DFT results

When RbAgH2I4 in I222 is calculated with hybrid DFT (HSE06), the calculated bandgap is 3.98 eV.
We ran hybrid DFT (HSE06) on CsRbLiRhBr6 in P3m1, no. 156 and found that its calculated bandgap is 3.07 eV.
We ran DFT-PBEsol on Sc2Zn in Cmcm, no. 63 and found that its calculated bandgap is 0.00 eV.
When K2SnPbF6 in Pm, no. 6 is calculated with hybrid DFT (HSE06), the calculated bandgap is 4.52 eV.
We ran hybrid DFT (HSE06) on In3GaAlN5 in R3m and found that its calculated bandgap is 1.28 eV.
We ran DFT (LDA) on thorium nitride bromide in P4/nmm, no. 129 (biaxially strained by -0.5% in the (001) plane) (remark: doubtful: it relaxed to a cell whose proportions differ from the given one's by over 8%) and found that its calculated bandgap is 2.21 eV.
We ran DD-r²SCANH on ceria (CeO2) in Fm-3m (+1.5% biaxial strain in the (111) plane) and found that its calculated bandgap is 3.24 eV. In experiments on unstrained CeO2 (cubic, Fm-3m), the band gap is 3.2 eV.
We ran PBEsol+SOC on Hf2Zr2CN in Cmmm, no. 65 and found that its calculated bandgap is 0.00 eV.
When SrZrPt2Zn2 in P-3m1 is calculated with DFT-PBEsol, the calculated bandgap is 0.00 eV.
When CaRhP in P-6m2, no. 187 is calculated with DFT (LDA), the calculated bandgap is 0.00 eV.
When Al3PAs2 in Imm2, no. 44 is calculated with rMS-RPBEl, the calculated bandgap is 1.72 eV.
We ran HISS on Nb2CrMn in Fm-3m, no. 225 (+2% uniaxial deformation along [001], cell otherwise fixed) and found that its calculated bandgap is 0.00 eV.
When B11 TiAu in P4/nmm, no. 129 is calculated with sX-LDA, the calculated bandgap is 0.00 eV.
We ran hybrid DFT (HSE06) on Cs2Bi2O5 in P1, no. 1 (uniaxial [100] strain of -2.25%) and found that its calculated bandgap is 2.44 eV.
We ran DFT (r2SCAN) on Ru7Pt in Fmm2, no. 42 and found that its calculated bandgap is 0.00 eV.
We ran HSE03 on Rb2V2Br3Cl3 in Pm, no. 6 (remark: not the ground state) and found that its calculated bandgap is 2.98 eV.